Q: What does r2SCAN give for the Hf-Zn-In-Pb compound Hf6Zn4InPb (space group I4/mmm, #139)?
A: The mean atomic volume is 19.2 Å³/atom.

Task: estimate the PBEsol result for LaBi2O4Cl (space group P4/mmm).
Answer: mean atomic volume 17.4 Å³/atom

Task: estimate the PBEsol result for the Y-Zn-Al compound Y3Zn4Al2 (space group C2/m, #12).
Answer: mean atomic volume 19.8 Å³/atom

Task: estimate the PBEsol result for the Pu-Ga compound PuGa2 (space group P6/mmm, #191) (+1.5% (11-20) biaxial strain).
Answer: mean atomic volume 19.5 Å³/atom

Q: What does PBEsol give for Na3LiB4C4 (space group P-6m2, #187)?
A: The mean atomic volume is 9.1 Å³/atom.

Task: estimate the HSE06 result for the Fe-Co-Ni compound Fe3CoNi8 (space group Cmmm, #65) (+1.5% (001) biaxial strain).
Answer: mean atomic volume 11.4 Å³/atom

Task: estimate the r2SCAN result for the Zr-Ta-Fe compound ZrTa2Fe3 (space group P4/mmm, #123) (spin-polarized, FM).
Answer: mean atomic volume 15.0 Å³/atom

Q: What does PBEsol give for the ruthenium hafnium carbide Ru2Hf2C3 (space group C2/m, #12)?
A: The mean atomic volume is 12.2 Å³/atom.